Calculated properties

- Y6AsTe2Se3 in C2/m, No. 12: r2SCAN+rVV10 formation energy -1.86 eV per atom